amorphous oxide with a metal composition of In:Ga:Zn = 2:3:1, Ga atom (bonded to 4 O at 1.81 to 1.88 Å), quenched structure 6, no defects by r2SCAN (remark: such values missed their lab check; a learned potential made the glass) => NQCC C_Q for Ga-71 10.5 MHz, ηQ 0.83
Ga-Zn-O in the amorphous phase (Ga:Zn at. ratio 2:1), Ga atom (bonded to 4 O; 3.33 Å from the defect) at interstitial H (charge -1; as H on metal; nearest metals Ga at 1.5 Å, Ga at 3.3 Å, Zn at 3.3 Å, Ga at 3.3 Å and Ga at 3.4 Å) by HSE06 on r2SCAN geometries (remark: such values missed their lab check; a learned potential made the glass; usually not the lowest form at this charge; includes a lasting rearrangement of the glass) => NQCC C_Q for Ga-71 8.1 MHz